Computed values

OH-terminated α-cristobalite SiO₂(101) with 4.9 single Si-OH groups per nm², band of the Si-O stretch of OH bonded to Si (mixed with the bend of OH bonded to Si; motion of the slab's own bonds; the lower in wavenumber of 2 such; 2 modes per cell) at the reacting site before the step O-MoCl4* + BEt3 → O-MoEtCl3* + BEt2Cl (earlier: MoCl5 binds at O-H and loses Cl as HCl), cell covering 1.6 square nanometres; DFT (PBEsol) (remark: not checked against measurements); IR intensity per cell with the field normal to the surface 39 km/mol